First-principles data

Q: What does r2SCAN give for WC-type VN?
A: The shear modulus is 279 GPa and the Young's modulus is 664 GPa.
In the lab, VN (Fm-3m) shows a shear modulus of 159 GPa (isotropic average). In the lab, VN (cubic, Fm-3m) shows a Young's modulus of 380 GPa (298 K).

Q: What does r²SCAN+rVV10 give for BeZnTe2 [P-4m2, No. 115]?
A: The shear modulus is 32 GPa and the Young's modulus is 81 GPa.

Task: estimate the r2SCAN result for Rb2Si2O5 [R-3, No. 148].
Answer: shear modulus 12 GPa and Young's modulus 32 GPa
When Rb2Si2O5 (amorphous) is measured, the shear modulus is 13.9 GPa.

Task: estimate the r²SCAN+rVV10 result for Be3MgNOF9 [P3c1, No. 158].
Answer: shear modulus 28 GPa and Young's modulus 73 GPa

Task: estimate the r2SCAN result for Re4TiN3 [P6_3/mmc, No. 194].
Answer: shear modulus 229 GPa and Young's modulus 575 GPa

Q: What does r2SCAN give for MgP4 [P21/c]?
A: The shear modulus is 42 GPa and the Young's modulus is 104 GPa.

Task: estimate the r²SCAN+rVV10 result for Pb7Bi4Te11Se2 [P-3m1].
Answer: shear modulus 22 GPa and Young's modulus 56 GPa

Q: What does r²SCAN+rVV10 give for Ca10Sr5Li2Si4S18 [R-3m, No. 166]?
A: The shear modulus is 37 GPa and the Young's modulus is 92 GPa.